Simulation summary

At the PET-OMat-S (machine-learned potential) level, KVBr$_6$ (space group F$\bar{4}$3m) shows a bulk elastic modulus of 7 GPa.
According to PET-OMat-S (machine-learned potential), Ta$_2$HfVC$_3$ (space group Cm) has a bulk elastic modulus of 218 GPa.
At the HSE06 level, LaHgPb (space group P6$_3$mc) shows a bulk elastic modulus of 51 GPa.
According to rVV10, C28H26Pb2 (space group P-1) has a bulk elastic modulus of 12 GPa.
According to rigid-ion Morse (force field), TiGeO$_4$ (space group I$\bar{4}$m2) has a bulk elastic modulus of 213 GPa.
At the PBEsol level, PtGe$_4$ (space group P3$_1$21) shows a bulk elastic modulus of 105 GPa.
According to HSE06, Al$_2$STe$_2$ (space group Imm2) has a bulk elastic modulus of 23 GPa.
At the PBEsol level, K$_2$PbBr$_6$ (space group I4/m) shows a bulk elastic modulus of 14 GPa.
According to MACE-MPA-0 (machine-learned potential), Na5AuAs2 (space group R-3m) has a bulk elastic modulus of 31 GPa.
At the r²SCAN level, Sr$_2$Pd$_4$ZnSi$_3$ (space group P$\bar{4}$m2) shows a bulk elastic modulus of 102 GPa.
At the PBEsol level, Ac$_2$HfN$_2$Te$_2$ (space group I4/mmm) shows a bulk elastic modulus of 79 GPa.
According to HSE06, Na$_2$ThAs$_2$ (space group P$\bar{3}$m1) (lattice fixed to that of Na$_2$ThP$_2$) has a bulk elastic modulus of 66 GPa.
At the r²SCAN level, CdBe$_2$S$_2$Se (space group R3m) shows a bulk elastic modulus of 73 GPa.
At the PBEsol level, KPN₅O₂ (space group P2₁/c) shows a bulk elastic modulus of 12 GPa.
According to PET-OMat-S (machine-learned potential), Ca$_2$MnN$_3$ (space group P$\bar{1}$) has a bulk elastic modulus of 98 GPa.
According to PBEsol, RbTlLi$_2$Cd$_2$Te$_4$ (space group C222) has a bulk elastic modulus of 24 GPa.